Crystal, System, Functional, Remark, "d(O-H), q = +5 [angstrom]", "Oxygen–hydrogen harmonic stretching wavenumber, charge state +5 [cm⁻¹]", "Anharmonic O–H stretching frequency, charge state +5 [cm⁻¹]", "Harmonic O–D stretching frequency, charge state +5 [cm⁻¹]", Anharmonically corrected O-D stretch wavenumber for charge state +5 [cm⁻¹]
near-interface W_Zn plus H in an a-Al₂O₃/a-InGaZn₄O₇ stack, "a-Al₂O₃ side of interface 1, d = 0.0 Å", r2SCAN meta-GGA, one site in one model; the passivant doesn't stay bonded at the defect; its depth differs with its charge; this method missed its lab check, 0.973, 3627, 3438, 2640, 2540